{"compound": "amorphous InGaZnO_x (In/Ga/Zn molar ratio 2/1/3)", "system": "metal with a share of the trapped electrons at an O vacancy holding one H (charge -1; with two electrons trapped on metals)", "method": "LAK ΔSCF on r2SCAN geometries", "remark": "not checked against measurements; a learned potential made the glass; most sites may ionize in a larger cell; some sites aren't minima in HSE06; some sites include a lasting rearrangement of the glass; most sites are probably less stable than at charge +1", "1-standard-deviation spread of the In 3d XPS chemical shift over the 27 sites at which that atom is indium [eV]": 0.28, "1-standard-deviation spread of the Zn 2p XPS chemical shift over the 10 sites at which that atom is zinc [eV]": 0.33}
{"compound": "a-In2O3", "system": "nearest metal to an H on metal at interstitial H (charge -1)", "method": "r2SCAN ΔSCF", "remark": "not checked against measurements; a learned potential made the glass; some sites aren't minima in HSE06; some sites include a lasting rearrangement of the glass; most sites probably have a lower form", "1-standard-deviation spread of the In 3d XPS chemical shift over the 28 sites at which that atom is indium [eV]": 0.21}